Calculated properties

| Formula | Symmetry | Theory | Formation energy from the elements [eV/atom] |
|---|---|---|---|
| SrMg2Pt | Cmcm | BEEF-vdW | -0.61 |